Simulation summary

compound	symmetry	system	functional	remark	result
SrAg2Si2	I4/mmm	on the lattice of SrAg2Zn2	MS-PBEl	-	average DOS within approximately ±0.2 eV of the Fermi level 0.337 states/eV per atom
Zr2Ru3In	P4/mmm	-	HISS+SOC	-	average DOS within approximately ±0.2 eV of the Fermi level 0.322 states/eV per atom
fluorite-type AuIn2	-	under uniaxial strain of -0.8% in the [111] direction	LDA	-	average DOS within approximately ±0.2 eV of the Fermi level 0.341 states/eV per atom; average electron speed at the Fermi level 11.62 10⁵ m/s
Pt5GaP	P4/mmm	-3% uniaxial strain along [110]	GGA-PBEsol	-	average DOS within approximately ±0.2 eV of the Fermi level 0.189 states/eV per atom; energy difference ΔE with respect to the unstrained lattice 15.72 meV per atom; uniaxial stress (tension positive) -11.73 GPa
LaZn2AlGe	Imm2, no. 44	-	HSE	-	average DOS within approximately ±0.2 eV of the Fermi level 0.240 states/eV per atom
Sc3BC3	P4/mmm, no. 123	-	HISS	-	average DOS within approximately ±0.2 eV of the Fermi level 0.083 states/eV per atom
ScGeSbTe4	R3m, no. 160	+1.5% equibiaxial strain in (0001)	LDA	-	average DOS within approximately ±0.2 eV of the Fermi level 0.118 states/eV per atom; energy difference ΔE with respect to the unstrained lattice 3.027 meV per atom; mean in-plane normal stress in the tension-positive convention 1.149 GPa
Sr2GaAl	R3m, no. 160	-	rVV10+SOC	-	average DOS within approximately ±0.2 eV of the Fermi level 0.569 states/eV per atom
Y2AgGa	Amm2, no. 38	-	SCAN	-	average DOS within approximately ±0.2 eV of the Fermi level 0.747 states/eV per atom; average electron speed at the Fermi level 3.268 10⁵ m/s
vanadium(IV) sulfide (VS2)	R3m, no. 160	under uniaxial strain of -2.4% in the [1-100] direction	r2SCAN+rVV10	-	average DOS within approximately ±0.2 eV of the Fermi level 0.195 states/eV per atom; average electron speed at the Fermi level 1.547 10⁵ m/s; spin polarization near EF -68.52 %; maximum local spin moment 0.945 Bohr magnetons; energy difference ΔE with respect to the unstrained lattice 5.342 meV per atom; uniaxial stress (tension positive) -4.049 GPa
HfRe	Pm-3m, no. 221	-	LDA	-	average DOS within approximately ±0.2 eV of the Fermi level 0.716 states/eV per atom; average electron speed at the Fermi level 6.913 10⁵ m/s; orientationally averaged unscreened plasma frequency 7.670 eV; product of resistivity and electron mean free path, averaged over directions 6.971 10⁻¹⁶ Ω m²
SnGe5	P3m1, no. 156	-	LDA	-	average DOS within approximately ±0.2 eV of the Fermi level 0.060 states/eV per atom
LaTi2In3	P4/mmm, no. 123	-	GGA-PBEsol	-	average DOS within approximately ±0.2 eV of the Fermi level 1.112 states/eV per atom; spin polarization near EF -17.82 %; maximum local spin moment 0.245 Bohr magnetons
CuSn2	I4/mcm, no. 140	cell parameters taken from AgSn2	r²SCAN	-	average DOS within approximately ±0.2 eV of the Fermi level 0.423 states/eV per atom
Rh2PdAl	P4/mmm, no. 123	-	r²SCAN	-	average DOS within approximately ±0.2 eV of the Fermi level 0.717 states/eV per atom; average electron speed at the Fermi level 4.560 10⁵ m/s
Hf2NbC2N	I4mm, no. 107	-	EV93	-	average DOS within approximately ±0.2 eV of the Fermi level 0.279 states/eV per atom; orientationally averaged unscreened plasma frequency 5.834 eV; basal-plane Drude plasma energy ħω_p 6.554 eV; intraband plasma energy for polarisation parallel to the c axis 4.025 eV; product of resistivity and electron mean free path, averaged over directions 10.85 10⁻¹⁶ Ω m²; ρ0λ within the basal plane 8.959 10⁻¹⁶ Ω m²
Hf3Si	I4/mmm, no. 139	-	r2SCAN+rVV10	-	average DOS within approximately ±0.2 eV of the Fermi level 0.590 states/eV per atom; average electron speed at the Fermi level 4.053 10⁵ m/s
Ba3BiO	Pm-3m, no. 221	-	GGA-PBEsol	-	average DOS within approximately ±0.2 eV of the Fermi level 0.513 states/eV per atom; arithmetic mean of the Voigt and Reuss shear moduli 24.78 GPa; E_VRH 62.17 GPa; elastic stiffness constant C11 77.57 GPa; elastic stiffness constant C12 24.55 GPa; elastic stiffness constant C44 23.69 GPa
Sc3Ru2Si	P4/mmm, no. 123	cell parameters taken from Sc3Ru2Ga	HISS	-	average DOS within approximately ±0.2 eV of the Fermi level 0.330 states/eV per atom
Pd2Tl3	P-3m1, no. 164	-	WC	-	average DOS within approximately ±0.2 eV of the Fermi level 0.306 states/eV per atom
LaY3Sb2Se2	Pm, no. 6	-0.5% equibiaxial strain in (100)	r²SCAN	-	average DOS within approximately ±0.2 eV of the Fermi level 0.398 states/eV per atom; energy difference ΔE with respect to the unstrained lattice 0.458 meV per atom; mean in-plane normal stress in the tension-positive convention -0.513 GPa
Ti2Ni3Al	P4/mmm, no. 123	-	BLYP	-	average DOS within approximately ±0.2 eV of the Fermi level 1.046 states/eV per atom
V3Cu2	I4/mmm, no. 139	-	vdW-DF2	-	average DOS within approximately ±0.2 eV of the Fermi level 0.775 states/eV per atom
IrAl5	Pmmm, no. 47	(010) plane strained biaxially by +2.4%, remaining dimensions unchanged	HISS	-	average DOS within approximately ±0.2 eV of the Fermi level 0.302 states/eV per atom; energy difference ΔE with respect to the unstrained lattice 15.08 meV per atom; mean in-plane normal stress in the tension-positive convention 6.482 GPa
InPd	P63/mmc, no. 194	cell parameters taken from InCu	GGA-PBEsol	-	average DOS within approximately ±0.2 eV of the Fermi level 0.354 states/eV per atom; average electron speed at the Fermi level 9.061 10⁵ m/s
PtGaAgZn	P4mm, no. 99	-	AM05	-	average DOS within approximately ±0.2 eV of the Fermi level 0.329 states/eV per atom
GaAl2P3	Immm, no. 71	cell parameters taken from GaAl2As3	LDA	-	average DOS within approximately ±0.2 eV of the Fermi level 0.511 states/eV per atom
Sc4In2AsTe	Cmmm, no. 65	-	HISS	-	average DOS within approximately ±0.2 eV of the Fermi level 0.529 states/eV per atom
Hf2MoAg	Fm-3m, no. 225	-	LDA	-	average DOS within approximately ±0.2 eV of the Fermi level 0.688 states/eV per atom; average electron speed at the Fermi level 4.401 10⁵ m/s; arithmetic mean of the Voigt and Reuss shear moduli 59.33 GPa; E_VRH 159.4 GPa; elastic stiffness constant C11 227.6 GPa; elastic stiffness constant C12 141.3 GPa
HfTiMoNi	P4mm, no. 99	-	TM	-	average DOS within approximately ±0.2 eV of the Fermi level 0.877 states/eV per atom; average electron speed at the Fermi level 3.323 10⁵ m/s
VNb4	C2/m	-	HSEsol	doubtful: it relaxed to a cell whose proportions differ from the given one's by over 8%	average DOS within approximately ±0.2 eV of the Fermi level 1.048 states/eV per atom
SnSeTe	P-3m1, no. 164	+3% equibiaxial strain in (0001)	HISS	doubtful	average DOS within approximately ±0.2 eV of the Fermi level 0.436 states/eV per atom